crystal  system  theory  remark  initial state (IS) energy with the noninteracting neutral passivated defect and H2 gas molecule as the reference [eV]  E_TS − [E(neutral passivated site) + E(H2, gas)] [eV]  product-state energy referenced to the isolated neutral passivated defect and gaseous H2 [eV]
SiO2/Si(001) interface (model 3)  Si dangling bond (backed by three Si, a centre of the Pb family) near the interface, 0.9 Å into the Si from interface 1, total charge 0, reaction: Si-H + H′2 → Si-H′ + HH′  RPBE  one path at one site in one model; the same calculation in HSE06 missed its lab check  0.35  2.83  0.54